HSE06 predicts that thallium copper indium chloride (TlCu<sub>2</sub>InCl<sub>6</sub>) in #148 has a calculated VBM–CBM gap of 2.82 eV.

GW (G₀W₀@HSE06) predicts that SrMg<sub>2</sub>PAs in #156 (on the lattice of CaMg2PAs) has a calculated VBM–CBM gap of 2.20 eV.

GW (G₀W₀@r2SCAN) gives ordered NaIn<sub>0.5</sub>Al<sub>0.5</sub>Se<sub>2</sub> in #82 a calculated VBM–CBM gap of 3.57 eV.

HISS gives ordered LiI<sub>0.25</sub>Cl<sub>0.25</sub>Br<sub>0.5</sub> in #82 a calculated VBM–CBM gap of 6.04 eV.